Compound; Space group; System; Functional; Remark; E_form [eV]
Al3In4As4Sb3; Imm2, #44; neutral Sb-on-As antisite (Sb_As) (site 1 of 4), 28-atom simulation cell, with respect to the elemental phases; SCAN+rVV10; doubtful: it includes the strain energy of another functional's geometry; 0.45
In4AgNi; P4/mmm, #123; neutral In vacancy (V_In), 24-atom simulation cell, with respect to the elemental phases; PET-OMat-S (machine-learned potential); -; 1.26
Zn8Se3Te5; Cm; neutral Se-on-Te antisite (site 3 of 5), 32-atom cell, from the pure elements; r2SCAN-L; doubtful: it includes the strain energy of another functional's geometry; -0.58
CuIn4AlO8; F-43m; neutral H interstitial, 28-atom cell, from the pure elements; r²SCAN; -; 0.43
GaIn4As5; Cm, #8; neutral As vacancy (V_As) (site 5 of 5), 30-atom simulation cell, with respect to the elemental phases; optB88-vdW; -; 2.03
Y8P3S4; C2/m; neutral H interstitial, 30-atom cell, from the pure elements; PET-MAD-S 1.6 (machine-learned potential); -; -0.24
RuMoNb2; P4/mmm, #123; neutral Mo-on-Ru antisite (Mo_Ru), 32-atom simulation cell, with respect to the elemental phases; PBEsol; -; 0.20
Ta3WMo2N4; P4mm; neutral W-on-Mo antisite (14-fold site), 40-atom cell, from the pure elements; r²SCAN; doubtful; 0.37
TaRu2Rh; P4/mmm; neutral Ru-on-Rh antisite, 32-atom cell, from the pure elements; BEEF-vdW; doubtful: it includes the strain energy of another functional's geometry; 0.54
WNb2Si6; C222, #21; neutral Nb vacancy (V_Nb), 36-atom simulation cell, with respect to the elemental phases; r2SCAN+SOC; doubtful: it includes the strain energy of another functional's geometry; 3.59
Nb2TaZr; P4/mmm, #123; neutral Zr vacancy (V_Zr), 32-atom simulation cell, with respect to the elemental phases; PBEsol; -; 2.75
TiHfGe; P4/nmm, #129; neutral interstitial O atom (O_i), 24-atom simulation cell, with respect to the elemental phases; HSE06; doubtful: it includes the strain energy of another functional's geometry; -4.41
Sc3Cu4Si2; P-62m; neutral Cu-on-Si antisite, 27-atom cell, from the pure elements; BEEF-vdW; doubtful: it includes the strain energy of another functional's geometry; 1.65
Ga4AgBa2Ge3; P-4m2, #115; neutral Ga-on-Ge antisite (Ga_Ge) (5-fold site), 30-atom simulation cell, with respect to the elemental phases; r2SCAN+D3(BJ)-ATM; -; -0.24
PtHf3Se8; C2/m, #12; neutral interstitial H atom (H_i), 36-atom simulation cell, with respect to the elemental phases; HSE06+D3(BJ); doubtful: it includes the strain energy of another functional's geometry; 0.88
GaPt2Ti3; P4/mmm, #123; neutral Ga vacancy (V_Ga), 24-atom simulation cell, with respect to the elemental phases; r2SCAN+SOC; -; 2.82
NbSi4C5; I-4m2, #119; neutral C vacancy (V_C) (site 2 of 3), 50-atom simulation cell, with respect to the elemental phases; r2SCAN+rVV10; doubtful: the cells may differ in a second way, such as a distortion that only some of them made, so their differences needn't come from the stated change; 4.41
NiAsS; P2_13, #198; neutral Ni vacancy (V_Ni), 24-atom simulation cell, with respect to the elemental phases; HSE06; doubtful: it includes the strain energy of another functional's geometry; 1.81
BaAu11Zn; P-1; neutral Au vacancy (next to 11 Au, 1 Ba and 1 Zn), 26-atom cell, from the pure elements; HSE06; doubtful: it includes the strain energy of another functional's geometry; 0.33
VNb3TaN5; P3m1, #156; neutral Nb vacancy (Vac_Nb) (site 1 of 3), 40-atom simulation cell, with respect to the elemental phases; r²SCAN; -; 3.89
AlAu8Pd2; P-1, #2; neutral Pd vacancy (V_Pd), 33-atom simulation cell, with respect to the elemental phases; HSE06; doubtful: it includes the strain energy of another functional's geometry; 1.08
CdS; R3m, #160; neutral S vacancy (V_S) (site 3 of 3), S-rich limit, 24-atom supercell; HSE06; doubtful: it includes the strain energy of another functional's geometry; 3.10
SiAsS; -; neutral Si vacancy (V_Si) in a sheet, 36-atom simulation cell, with respect to the elemental phases; PBEsol; -; 3.54
Heusler InAu2Zr; Fm-3m, #225; neutral interstitial O atom (O_i), 32-atom simulation cell, with respect to the elemental phases; MACE-MPA-0 (machine-learned potential); -; -1.46
MgScTiS4; Imma; neutral Sc-on-Mg antisite, 28-atom cell, from the pure elements; PBEsol; -; -0.57
Ag12Ga3Sn; P4/mmm; neutral Ag vacancy (site 2 of 5), 32-atom cell, from the pure elements; r2SCAN+SOC; doubtful: it includes the strain energy of another functional's geometry; 0.50
Nb4Hf2CN5; P3m1, #156; neutral N-on-C antisite (N_C), 48-atom simulation cell, with respect to the elemental phases; PBEsol; -; -1.81
La3ZrSb5; P63/mcm; neutral Sb vacancy (7-fold site), 36-atom cell, from the pure elements; r²SCAN; -; 1.89
TaNiSi; Pnma; neutral Ni-on-Ta antisite, 24-atom cell, from the pure elements; PBEsol; -; 1.42
La2Au4Ga3Si; P-4m2; neutral Si-on-Ga antisite (4-fold site), 30-atom cell, from the pure elements; r²SCAN; -; 0.33
TaCuGe2; P4/nmm; neutral Ge-on-Cu antisite, 32-atom cell, from the pure elements; r²SCAN; -; 2.64
V3N2; R-3c, #167; neutral N vacancy (Vac_N), V-rich limit, 40-atom supercell; r²SCAN; -; -0.31